Compound; Space group; System; Theory; Result
Nb₂Se₆W; C2/m, monoclinic; -; HSE06+D3(BJ); density of states N(E) averaged over approximately EF ± 0.4 eV 0.235 states/eV per atom
GeSi₃Sr₂Zn₄; P4̄m2, tetragonal; neutral O interstitial, 30-atom simulation cell; BEEF-vdW; density of states N(E) averaged over approximately EF ± 0.4 eV 0.198 states/eV per atom
InMg₅Zn₂; Fmmm, orthorhombic; neutral vacancy on the Mg sublattice (4-fold site), 32-atom simulation cell; DFT (r2SCAN); density of states N(E) averaged over approximately EF ± 0.4 eV 0.358 states/eV per atom
Cu₂RuTa; I4/mmm, tetragonal; Co-on-Ru substitution, 1 of 9 replaced; hybrid DFT (HSE06); density of states N(E) averaged over approximately EF ± 0.4 eV 0.284 states/eV per atom
AgPdZr₄; P4/mmm, tetragonal; neutral Pd on the Ag site, 24-atom simulation cell; r²SCAN+SOC; density of states N(E) averaged over approximately EF ± 0.4 eV 0.617 states/eV per atom
Y4CNS2; P-3m1; -; OFR2; density of states N(E) averaged over approximately EF ± 0.4 eV 0.257 states/eV per atom
FeGa₆Y₂; Fm3̄m, cubic; -; DFT-PBEsol; "density of states N(E) averaged over approximately EF ± 0.4 eV 0.462 states/eV per atom; spin polarization P close to the Fermi level -39.32 %; largest local spin magnetic moment μ_spin 1.574 μB; MAE (positive for easy axis) 0.000 meV/atom; magneto-crystalline anisotropy energy (MAE) per volume (positive values favour an easy axis) 0.000 MJ/m³; atomic orbital magnetic moment (most magnetic element) 0.078 μB"
Ba₃MoO₉Ti₂; P3̄m1, trigonal; neutral vacancy on the Ba sublattice (site 1 of 2), 30-atom simulation cell; DFT-PBEsol; density of states N(E) averaged over approximately EF ± 0.4 eV 0.228 states/eV per atom
GeMgPdPt; F4̄3m, cubic; neutral vacancy on the Pt sublattice, 32-atom simulation cell; LAK; density of states N(E) averaged over approximately EF ± 0.4 eV 0.406 states/eV per atom
Rh₂RuSc₄Sn; R3̄m, rhombohedral; -; DFT (LDA); density of states N(E) averaged over approximately EF ± 0.4 eV 0.520 states/eV per atom
TaSnS3Se; P3m1; Pb substituting for Sn, 1 in 4; HSE12; density of states N(E) averaged over approximately EF ± 0.4 eV 0.247 states/eV per atom
Au4GeSb3; Pm-3m; -; hybrid DFT (HSE06); density of states N(E) averaged over approximately EF ± 0.4 eV 0.383 states/eV per atom
C₄Ti₇V; R3m, rhombohedral; Zr-on-Ti substitution (site 2 of 3), Zr doping level: 14.3%; hybrid DFT (HSE06); density of states N(E) averaged over approximately EF ± 0.4 eV 0.391 states/eV per atom
RuSn₃Y; I4mm, tetragonal; Ta-on-Y substitution, 1 of 5 replaced; TM; density of states N(E) averaged over approximately EF ± 0.4 eV 0.486 states/eV per atom
Ti2Nb2C3; P-1; neutral Nb-on-Ti antisite, 28-atom cell; DFT (r2SCAN); density of states N(E) averaged over approximately EF ± 0.4 eV 0.369 states/eV per atom
Ti3Sn; Pm-3m; -; DFT (LDA); density of states N(E) averaged over approximately EF ± 0.4 eV 1.536 states/eV per atom
Au₅Sn; R32, rhombohedral; Lu-on-Au substitution (next to 10 Au and 2 Sn), 1 of 20 replaced; HSE12s; density of states N(E) averaged over approximately EF ± 0.4 eV 0.267 states/eV per atom
Ta3MoC2; P3m1; neutral C interstitial, 24-atom cell; DFT-PBEsol; density of states N(E) averaged over approximately EF ± 0.4 eV 0.353 states/eV per atom
Sc7P3; P63mc; neutral Sc vacancy (site 1 of 3), 40-atom cell; DFT (r2SCAN); density of states N(E) averaged over approximately EF ± 0.4 eV 0.877 states/eV per atom
PdTi₅; P4/mmm, tetragonal; neutral Ti interstitial, 24-atom simulation cell; DFT (r2SCAN); density of states N(E) averaged over approximately EF ± 0.4 eV 1.037 states/eV per atom
Fe2AlGe; Pm-3m; neutral He interstitial, 32-atom cell; DFT (r2SCAN); density of states N(E) averaged over approximately EF ± 0.4 eV 0.705 states/eV per atom
BaZn₅; Cmcm, orthorhombic; Ca-on-Ba substitution, 1 of 4 replaced; r²SCAN+D3(BJ)-ATM; density of states N(E) averaged over approximately EF ± 0.4 eV 0.364 states/eV per atom
BiInOSc₄; P2₁/m, monoclinic; Mo-on-Sc substitution (site 1 of 3), 1 of 16 replaced; DFT (r2SCAN); "density of states N(E) averaged over approximately EF ± 0.4 eV 0.612 states/eV per atom; spin polarization P close to the Fermi level 15.96 %; net spin magnetization integrated over the cell 1.516 μB; largest local spin magnetic moment μ_spin 2.303 μB"
Ru7Ir3; P-6m2; -; DFT-PBEsol; "density of states N(E) averaged over approximately EF ± 0.4 eV 0.865 states/eV per atom; Voigt–Reuss–Hill shear modulus 198.2 GPa; E_Hill 502.5 GPa; C11 653.8 GPa; C12 212.2 GPa; C13 199.4 GPa"